r²SCAN gives Mn3Ir9B4 (P-6m2) an atomic volume of 12 Å³ per atom.

r²SCAN+rVV10 gives B13As3 (P1) an atomic volume of 10 Å³ per atom.

revTPSS gives intermetallic ScPd4Ga3 (R3, no. 146) an atomic volume of 15 Å³ per atom.

r²SCAN+U gives NaFeGa4O8 (sodium iron gallium oxide) (Pm, no. 6) an atomic volume of 11 Å³ per atom.

r²SCAN+rVV10 predicts that intermetallic Ta2VBi (Cm, no. 8) has an atomic volume of 21 Å³ per atom.

r²SCAN+rVV10 gives La2O5Sb (P-1, no. 2) an atomic volume of 16 Å³ per atom.

r²SCAN predicts that SrW5Si3 (strontium tungsten silicide) (Pmma, no. 51) has an atomic volume of 18 Å³ per atom.

r²SCAN predicts that Ca3Zr4As3 (calcium zirconium arsenide) (P4/nbm, no. 125) has an atomic volume of 24 Å³ per atom.

r²SCAN predicts that Ca2GaSnN3 (calcium gallium tin nitride) (P21/c, no. 14) has an atomic volume of 15 Å³ per atom.

r²SCAN+rVV10 gives Ga3SbSe3 (R3m, no. 160) an atomic volume of 26 Å³ per atom.

r²SCAN predicts that BeCrN2 (beryllium chromium nitride) (R3m, no. 160) has an atomic volume of 8 Å³ per atom.

r²SCAN predicts that intermetallic Ba2LaAg2 (Cmmm, no. 65) has an atomic volume of 37 Å³ per atom.

r²SCAN+U gives BNiO4Y (P1, no. 1) an atomic volume of 11 Å³ per atom.

r²SCAN gives Ru2Cu4Si (ruthenium copper silicide) (R-3m, no. 166) an atomic volume of 13 Å³ per atom.

r²SCAN+rVV10 gives Mg3WP4 (Pmn21) an atomic volume of 24 Å³ per atom.

r²SCAN+rVV10 gives LaVP2 (lanthanum vanadium phosphide) (C2/c, no. 15) an atomic volume of 21 Å³ per atom.